DFT results

Ba2AsNbO6 [P4/mmm] by DFT-PBE => E_form -2.4 eV atom⁻¹
AuCs2Br4 [I4/mmm] by DFT-PBEsol => E_form -1.2 eV atom⁻¹
NaCl-type LaTe by WC => E_form -1.6 eV atom⁻¹; vs measured: formation enthalpy -279.2 kJ/mol (298 K, Knudsen effusion mass spectrometry)
VNbO5 [Pmn21] by DFT-PBEsol (remark: doubtful: it includes the strain energy of another functional's geometry) => E_form -2.5 eV atom⁻¹
TiSnS4, sheet by PET-OMat-S (machine-learned potential) => E_form -0.8 eV atom⁻¹
NbTiCP [R3m] by DFT-PBEsol => E_form -0.9 eV atom⁻¹
Lu2AsBi [R-3m] by PBE+D3 => E_form -1.1 eV atom⁻¹
ZnRuPBi [R3m] by DFT-PBE => E_form 0.1 eV atom⁻¹
CoRuSi4 [R-3m] by RPBE (remark: doubtful: it includes the strain energy of another functional's geometry) => E_form -0.3 eV atom⁻¹
FeCl2, freestanding sheet by rVV10 => E_form -0.8 eV atom⁻¹
Ni3Cu3InSn [Pmm2] by AM05 (remark: doubtful: it includes the strain energy of another functional's geometry) => E_form 0.4 eV atom⁻¹
Al3CuRh [P-3m1] by revPBE (remark: doubtful: it includes the strain energy of another functional's geometry) => E_form -0.6 eV atom⁻¹